{"compound": "Ba₃AlGaGeSi", "space_group": "Cc, No. 9", "method": "WC", "computed VBM–CBM gap [eV]": 0.00}
{"compound": "Y₂PtN₂", "space_group": "I4/mmm, No. 139", "system": "neutral platinum self-interstitial (Ptᵢ), 25-atom simulation cell, with respect to the elemental phases", "method": "HSE06 hybrid DFT", "remark": "doubtful: it includes the strain energy of another functional's geometry", "E_f [eV]": 4.51}
{"compound": "(112̄0)-oriented MgRh₃In₂ surface", "space_group": "P3̄m1, No. 164", "system": "slab thickness = 8.9 Å", "method": "HSE06 hybrid DFT", "vacuum work function [eV]": 4.38}
{"compound": "Sb₆SeTe₈", "system": "neutral tellurium monovacancy (VTe) (site 2 of 4) in a sheet, 30-atom simulation cell, with respect to the elemental phases", "method": "LAK", "remark": "doubtful: it includes the strain energy of another functional's geometry", "E_f [eV]": 0.69}
{"compound": "(110)-oriented AgAt surface", "space_group": "F4̄3m, No. 216", "system": "slab thickness = 14.1 Å", "method": "r2SCAN+D3(BJ)", "remark": "doubtful: the cells may differ in a second way, such as a distortion that only some of them made, so their differences needn't come from the stated change", "ionization potential (IP) [eV]": 5.75}
{"compound": "MgMnSTe", "space_group": "Pmc2₁, No. 26", "method": "r2SCAN meta-GGA", "cell volume per atom [Å3/atom]": 27.1}
{"compound": "NaLi₂MoF₆", "space_group": "R3̄, No. 148", "method": "r2SCAN meta-GGA", "maximum local spin moment [μ_B]": 1.992}
{"compound": "Ni2SnSb", "system": "(010) film, about 10 Å thick (on the ordered crystal's own axes), with In for the outermost Sn", "method": "HISS", "computed VBM–CBM gap [eV]": 0.00}
{"compound": "(001)-oriented ullmannite-type IrBiSe surface", "system": "slab thickness = 6.3 Å", "method": "r2SCAN+D3(BJ)-ATM", "E_vac − E_CBM [eV]": 4.30}
{"compound": "LaPu₂B₆C₃", "space_group": "R3̄m, No. 166", "method": "PET-OMat-S (machine-learned potential)", "remark": "not the ground state", "Debye temperature from elastic constants [K]": 519.7}
{"compound": "CuSiO₃", "space_group": "Pmma, No. 51", "system": "germanium at the oxygen position (GeO) (2-fold site), 1 out of 24", "method": "r2SCAN+D3(BJ)", "remark": "not the ground state", "net spin magnetization integrated over the cell [μ_B]": 8, "maximum local spin moment [μ_B]": 0.717}
{"compound": "TaPt", "space_group": "P4/nmm, No. 129", "method": "HSE12s", "computed VBM–CBM gap [eV]": 0.00, "experimental value": "TaPt (phase not stated): band gap = 0 eV (a metal, no gap)"}
{"compound": "ScAu2AgGa2", "space_group": "P-3m1", "system": "Hf substituting for Sc, 1 in 6", "method": "r2SCAN meta-GGA", "electronic density of states near the Fermi level (within about 0.4 eV) [states/eV per atom]": 0.433}
{"compound": "MnCo₃Ru₂", "space_group": "Amm2, No. 38", "method": "SevenNet-l3i5 (machine-learned potential)", "cell volume per atom [Å3/atom]": 11.9}
{"compound": "(010)-oriented AgZnGaS₃ surface", "space_group": "Cm, No. 8", "system": "slab thickness = 9.5 Å", "method": "HSE06 hybrid DFT", "E_vac − E_CBM [eV]": 3.68}
{"compound": "Cu3AgO4", "space_group": "Pmmm", "method": "optB88-vdW+U", "computed VBM–CBM gap [eV]": 0.00}